Calculated properties

crystal  space group  method  reflectance at a wavelength of 450 nm [%]  reflectance at a wavelength of 550 nm [%]  reflectance at a wavelength of 633 nm [%]  reflectance at a wavelength of 650 nm [%]
Ti2FeB2  Cmmm  r2SCAN meta-GGA  50  49  52  52